Computed values

## monoclinic W2MoS4Te2 (Cm)
SG4 results
hole mass (harmonic mean over directions): 0.939 m_e